Computed values

DFT (PBEsol) predicts that the (001) surface of RbSmC2O6 (C2/c) (10.0 Å film) has a net magnetization of 0.5 μB per atom. r2SCAN meta-GGA gives HfCoNiIn (F-43m) a net magnetization of 0.5 μB per atom. DFT (PBEsol) predicts that a (0001) film of Al (about 14 Å thick, with Ti for the outermost Al) has a net magnetization of 0.3 μB per atom. r2SCAN meta-GGA predicts that Cr$_2$Co$_3$Ir$_3$ (#69) (remark: doubtful) has a net magnetization of 0.1 μB per atom. rMS-RPBEl predicts that a (001)-oriented film of lithium ytterbium oxide (roughly 7 Å in thickness, outermost Yb sites occupied by Fe) (remark: 4f moments left out) has a net magnetization of 0.8 μB per atom. DFT (PBEsol) gives Mn$_2$TiS$_4$ (#12) a net magnetization of 0.8 μB per atom. HSEsol predicts that IrCo$_8$ (001) (#139) (3.5 Å thick film) has a net magnetization of 1.8 μB per atom. DFT (PBEsol) gives CrZn$_4$ (#87) a net magnetization of 0.7 μB per atom. DFT (PBEsol) predicts that the (100) surface of Rb2NiBr5 (I4mm) (11.1 Å film) has a net magnetization of 0.1 μB per atom. HISS predicts that a (001)-oriented film of CsHg$_2$GaSe$_4$ (slab thickness of about 9 Å, indexed in the ordered cell, Hg atoms nearest the surface replaced with Cu) has a net magnetization of 0.1 μB per atom. HSE06 hybrid DFT predicts that vanadium(III) oxyfluoride (100) (#62) (10.5 Å thick film) has a net magnetization of 0.7 μB per atom. r2SCAN meta-GGA gives perovskite GdTiO$_3$ (100) (5.6 Å thick film) a net magnetization of 1.6 μB per atom. BEEF-vdW gives europium dihydride (001) (#62) (10.4 Å thick film) a net magnetization of 2.3 μB per atom. HSE06 hybrid DFT predicts that M-type gadolinium orthotantalate (110) (#15) (14.4 Å thick film) has a net magnetization of 1.2 μB per atom. r2SCAN meta-GGA predicts that LaScMn$_6$Rh$_6$P$_8$ (#187) has a net magnetization of 0.6 μB per atom. DFT (PBEsol) predicts that Mn$_2$AsSb (11-20) (#187) (7.5 Å thick film) has a net magnetization of 1.5 μB per atom. DFT (PBEsol) predicts that the (10-11) surface of Co2Al3 (R-3m) (4.7 Å film) has a net magnetization of 0.4 μB per atom. HSE06 hybrid DFT gives RePtFe$_2$ (#12) (remark: not the ground state) a net magnetization of 1.4 μB per atom. r2SCAN meta-GGA gives the (100) face of zircon-type praseodymium chromate(V) (7.2 Å thick film) a net magnetization of 0.5 μB per atom. r2SCAN meta-GGA gives AuBe5-type HfNi$_5$ a net magnetization of 0.2 μB per atom. r2SCAN meta-GGA gives V$_2$FePt$_6$ (#189) (remark: not the ground state) a net magnetization of 0.3 μB per atom. DFT (PBEsol) predicts that half-Heusler MnPtSn has a net magnetization of 1.2 μB per atom. In the lab, MnPtSn (F-43m) shows a saturation moment per atom of 1.14 μB (C1b). DFT-LDA gives ZrTiCo$_2$Ni$_{12}$ (#139) a net magnetization of 0.4 μB per atom. r2SCAN meta-GGA gives CoPtSi (110) (#216) (3.9 Å thick film) a net magnetization of 0.5 μB per atom.